compound; space group; theory; result
rhombohedral AgNiF2; #166; r²SCAN+U+rVV10; "net magnetization 0.39 T; spin polarization of the density of states at the Fermi level -7 %"
orthorhombic ScCoAs; #62; r2SCAN; "net magnetization 0.24 T; spin polarization of the density of states at the Fermi level -30 %"
monoclinic K3SrAm2O6; #12; r2SCAN; "net magnetization 0.62 T; spin polarization of the density of states at the Fermi level 100 %"
RbPb2PuBr8; P2/m; r²SCAN+rVV10; net magnetization 0.13 T
rhombohedral Nb3Ru4Ge; #166; r2SCAN; "net magnetization 0.092 T; spin polarization of the density of states at the Fermi level 27 %"
monoclinic MnPuF6·3H2O; #9; r²SCAN+U; net magnetization 0.62 T
trigonal BaCdNiF6; #163; r²SCAN+U; net magnetization 0.16 T
Li2Mn3SnO8; Cmc21; r²SCAN+U; net magnetization 0.24 T
orthorhombic CoPd4Au; #47; r2SCAN; "net magnetization 0.40 T; spin polarization of the density of states at the Fermi level -57 %"
Ra3YbNb2O9; P-3m1; r2SCAN; "net magnetization 0.001 T; spin polarization of the density of states at the Fermi level -79 %"
cubic MnNiSn; #216; r2SCAN; "net magnetization 0.85 T; spin polarization of the density of states at the Fermi level -17 %"
C20H36Cl2CuN12O8; P-1; r²SCAN+rVV10; net magnetization 0.017 T